First-principles data

GGA-PBEsol gives the P$_\text{S}$ defect (next to 3 Mo) in WMoS$_2$Se$_2$ (space group P3m1) (under -1.5% of biaxial strain in the (0001) plane, 1 in 8) (remark: doubtful: it includes the strain energy of another functional's geometry) a substitutional energy of 1.67 eV. MACE-MPA-0 (machine-learned potential) predicts that the Ti$_\text{Mo}$ defect in WMoN$_2$ (space group P3m1) (1 in 9) has a substitutional energy of -2.42 eV. GGA-PBEsol predicts that Si substituting for As (site 2 of 3) in Ga4As3Sb (space group R3m) (1 in 12) (remark: doubtful) has a substitutional energy of 1.00 eV. GGA-PBE predicts that Sb substituting for Sn (site 8 of 10) in Sn5Ge (space group P1) (1 in 20) (remark: doubtful: it includes the strain energy of another functional's geometry) has a substitutional energy of 0.12 eV. LDA gives the Cl$_\text{O}$ defect (site 2 of 3) in ScInAl$_2$O$_6$ (space group P$\bar{3}$m1) (1 in 24) (remark: doubtful: it includes the strain energy of another functional's geometry) a substitutional energy of 5.71 eV. GGA-PBE predicts that the B$_\text{C}$ defect in LiC (space group Immm) (1 in 16) (remark: doubtful: it includes the strain energy of another functional's geometry) has a substitutional energy of 2.54 eV. RPBE+D3 predicts that Bi substituting for Ca in SrCaF4 (space group P4/mmm) (1 in 4) (remark: doubtful: it includes the strain energy of another functional's geometry) has a substitutional energy of 6.55 eV. SevenNet-0 (machine-learned potential) gives the Si$_\text{P}$ defect (next to 3 Al and 1 In) in In$_5$Al$_3$P$_2$Sb$_6$ (space group Pm) (1 in 4) a substitutional energy of 1.10 eV. SevenNet-0 (machine-learned potential) predicts that the Li$_\text{Na}$ defect in Cs$_2$NaInF$_6$ double perovskite (1 in 4) has a substitutional energy of 0.17 eV. PBE+D3(BJ) predicts that the Cl$_\text{Te}$ defect (site 3 of 3) in Bi$_2$TeSe (space group P3m1) (1 in 9) has a substitutional energy of -0.42 eV. r²SCAN gives the Ag$_\text{Ti}$ defect (next to 4 Ge, 2 Si and 6 Ti) in TiVSiGe (space group Pmm2) (1 in 8) (remark: doubtful) a substitutional energy of 2.42 eV. GGA-PBEsol gives the S$_\text{N}$ defect (3-fold site) in GaB$_2$N$_3$ (space group Imm2) (1 in 15) a substitutional energy of 4.42 eV. PET-OMAD-S (machine-learned potential) predicts that the C$_\text{Ge}$ defect (site 2 of 4) in GeSi$_3$ (space group R3m) (1 in 12) has a substitutional energy of 1.01 eV. MACE-MPA-0 (machine-learned potential) predicts that the Sb$_\text{Mg}$ defect in perovskite KMgF$_3$ (space group Pm$\bar{3}$m) (1 in 8) has a substitutional energy of 6.42 eV. PET-MAD-S 1.6 (machine-learned potential) gives the Se$_\text{As}$ defect (site 1 of 4) in In$_2$AsSb (space group P4mm) (1 in 8) a substitutional energy of -0.43 eV. MACE-MPA-0 (machine-learned potential) predicts that the Cl$_\text{O}$ defect in CsAgO (space group I4/mmm) (1 in 12) has a substitutional energy of 0.47 eV. PET-OMat-S (machine-learned potential) predicts that B substituting for C (site 2 of 4) in ZrTa2C3 (space group P-3m1) (1 in 18) has a substitutional energy of 0.53 eV. SevenNet-0 (machine-learned potential) predicts that the B$_\text{C}$ defect in Zr$_2$CN (space group R$\bar{3}$m) (1 in 7) has a substitutional energy of 0.74 eV. rev-vdW-DF2 predicts that Ir substituting for Pt in CoPtNi (space group P3m1) (1 in 9) (remark: doubtful: it includes the strain energy of another functional's geometry) has a substitutional energy of 0.17 eV. PET-MAD-S 1.6+D3(BJ) (machine-learned potential) gives the Cl$_\text{Te}$ defect in WMoS$_3$Te (space group P3m1) (1 in 4) a substitutional energy of -0.81 eV. r²SCAN predicts that the Sc$_\text{Al}$ defect in delafossite AgAlO$_2$ (space group R$\bar{3}$m) (1 in 7) has a substitutional energy of -0.62 eV. r2SCAN+rVV10 predicts that As substituting for Se (next to 2 Ge and 1 Sn) in SnGe3SSe3 (space group Pm) (1 in 12) (remark: doubtful: it includes the strain energy of another functional's geometry) has a substitutional energy of 1.45 eV. WC gives the Ge$_\text{P}$ defect in HfPN$_3$ (space group Amm2) (1 in 6) (remark: doubtful: it includes the strain energy of another functional's geometry) a substitutional energy of 1.93 eV. PET-OMat-S (machine-learned potential) gives the Ta$_\text{Hf}$ defect in HfTi$_3$Si$_4$ (space group Pm) (1 in 4) a substitutional energy of 0.59 eV.